We ran transition-state theory on rev-vdW-DF2//r2SCAN+rVV10 (no better than guessing on published processes) on the initial uptake of tricarbonyl(cycloheptatriene)molybdenum after the inhibitor butylphosphonic acid (100 Pa; a layer with a one-molecule gap in each cell wherever it stays) on uncovered TiN(100) compared with amorphous SiO<sub>2</sub> having an OH density of 4.1 nm⁻² (P<sub>prec</sub> = 10 Pa) (remark: this method missed its lab check on sticking probabilities; first steps on ideal surfaces, not a film's selectivity; one patch of a glass that a learned potential made; the slab has a lower form; this approach missed its lab check on selectivity; uptake on SiO2 may be too high; uptake on TiN(100) is rough) and found that its log10 of the uptake rate on TiN(100) over that on SiO2 (150 °C) is -33.4, its log10 of the uptake rate on TiN(100) over that on SiO2 (250 °C) is -27.5 and its log10 of the uptake rate on TiN(100) over that on SiO2 (350 °C) is -23.4.